DFT results

When the [1̄21̄0]-oriented step edge on the (101̄0) face of cobalt (space group P6₃/mmc, No. 194) ((404̄1) vicinal slab, no reconstruction, step height 1 layer, terrace width 15.8 Å, short first interlayer spacing on the terrace, lowest-energy step-edge termination (PBEsol), minimum coordination number 8 at Co) is calculated with RPBE on rescaled PBEsol geometries (remark: such dipoles came out smaller than the few measured ones), the electric dipole moment of one repeat length of step (positive for work function change ΔΦ < 0) is -0.011 D.